Computed values

Q: What does PET-MAD-S 1.6 (machine-learned potential) give for Sc3GeN2 [P63/mmc]?
A: The lowest optical phonon at the zone centre (negative if imaginary) is 81.67 cm⁻¹.